Computed values

ZnCo2ScGe2 (space group P-3m1, No. 164)
functional: r²SCAN
DOS within ~0.2 eV of E_F: 0.558 states/eV per atom